DFT (r2SCAN) run on Bi2CsF8Rb in C2 (remark: doubtful) finished: mean electron effective mass = 1.27 electron masses